We ran GGA-PBEsol on the band of the bend of OH bonded to two Al (the 2nd highest in wavenumber of 3 such; 2 modes per cell) at the reacting site before the step O-H* + SiMe3(NMe2) → O-SiMe3* + HNMe2 on hydroxylated (0001) surface of α-Al2O3 at a bridging OH coverage of 15.3 nm⁻² (in-plane cell area of 1.4 nm²) (remark: not checked against measurements; less sure, as it couples to atoms that were held) and found that its integrated IR absorption intensity per cell, polarised along the surface normal is 6.0 km/mol.
We ran scalar-relativistic CCSD(T) on an isolated pair of neutral Se and Cd atoms (lowest electronic state found, relative to the separate atoms) (remark: not checked against measurements) and found that its energy relative to the separated atoms at R = 0.8 Å is 487.6 eV, its energy relative to the separated atoms at R = 0.9 Å is 298.1 eV, its energy relative to the separated atoms at R = 1 Å is 182.1 eV, its energy relative to the separated atoms at R = 1.1 Å is 113.0 eV, its energy relative to the separated atoms at R = 1.2 Å is 71.25 eV and its energy relative to the separated atoms at R = 1.3 Å is 45.49 eV.
When a surface O atom (bonded to Si, and to Hf of the adsorbate; 0.1 Å below the adsorbate-free surface's top heavy atom) beside reacted Hf(OMe)4 (split into C3H9HfO3 (on O) and CH3O (on Si)) on amorphous SiO2 with 4.1 F atoms/nm² (areal coverage of 0.69 per square nanometer) is calculated with r2SCAN+rVV10 (remark: one small patch, and a learned potential made the glass; the surface is metastable, as it has a lower form; other products may be lower), the oxygen–silicon bond length is 1.58 Å and the O–Hf bond length to the adsorbate is 2.00 Å.
When oxygen vacancy (V_O) in low-density amorphous InGaZnO4 (ρ = 4.75 g/cm³) (sample #5, 168 atoms) is calculated with HSE (remark: a learned potential made the glass; not checked against measurements; the RPA puts such levels lower in energy), the energy of the conduction band minimum relative to the (+2/0) transition level, between each charge state's most favourable site is 0.20 eV.